r²SCAN+rVV10 with HSE06 band edges predicts that the 1L-MoSSe (Se side down)/Ca₂N interface (remark: this method failed a lab check: a barrier's change between two contacts, against spectra) has an electron barrier of 0.415 eV and a hole barrier of 1.53 eV.

r²SCAN+rVV10 with HSE06 band edges gives a cubic La(100) contact on orthorhombic Ba₂PdF₆(100) (remark: this method failed a lab check: a barrier's change between two metals on one substrate) an electron barrier of 0.600 eV and a hole barrier of 3.42 eV.

r²SCAN with HSE06 band edges gives Rh on AlP(001) (remark: this method failed a lab check: a barrier's change between two contacts on one III–V crystal; this method failed a lab check: a barrier's change between two nitrides or other such compounds on Si or Ge) an electron barrier of 0.714 eV and a hole barrier of 1.54 eV.

r²SCAN with HSE06 band edges gives a V contact on AlAs(110) (remark: this method failed a lab check: a barrier's change between two contacts on one III–V crystal; this method failed a lab check: a barrier's change between two nitrides or other such compounds on Si or Ge) an electron barrier of 0.517 eV and a hole barrier of 1.48 eV.

r²SCAN+rVV10 with HSE06 band edges predicts that a cubic Pt(111) contact on orthorhombic GeF₂(101) (remark: this method failed a lab check: a barrier's change between two metals on one substrate) has an electron barrier of 2.62 eV and a hole barrier of 2.52 eV.

r²SCAN+rVV10 with HSE06 band edges gives Ir(111)/BaO-terminated BaZrO₃(001) an electron barrier of 2.44 eV.

r²SCAN+rVV10 with HSE06 band edges predicts that the 1L-PtTe₂/Sc(10-10) interface (remark: the sheet didn't stay whole; this method failed a lab check: a barrier's change between two contacts, against spectra) has an electron barrier of 1.26 eV and a hole barrier of -0.605 eV.

r²SCAN+rVV10 with HSE06 band edges gives a cubic Ir(100) contact on orthorhombic PdS₂(001) (remark: this method failed a lab check: a barrier's change between two metals on one substrate) an electron barrier of 0.312 eV and a hole barrier of 0.593 eV.

r²SCAN+rVV10 with HSE06 band edges predicts that a hexagonal Re(10-10) contact on rhombohedral Sr₂NBr(10-14) (remark: this method failed a lab check: a barrier's change between two metals on one substrate) has an electron barrier of 0.831 eV and a hole barrier of 2.05 eV.

r²SCAN+rVV10 with HSE06 band edges predicts that Fm-3m Ag(111) on R-3m RbLuSe2(10-14) (remark: this method failed a lab check: a barrier's change between two metals on one substrate) has an electron barrier of 0.872 eV and a hole barrier of 1.78 eV.

r²SCAN+rVV10 with HSE06 band edges gives the 1L-WSSe (S side down)/Cu(110) interface (remark: this method failed a lab check: a barrier's change between two contacts, against spectra) an electron barrier of 0.437 eV and a hole barrier of 1.49 eV.

r²SCAN+rVV10 with HSE06 band edges gives a cubic Rh(100) contact on tetragonal Ba₄Sb₂O(001) (remark: this method failed a lab check: a barrier's change between two metals on one substrate) an electron barrier of -0.0861 eV and a hole barrier of 1.04 eV.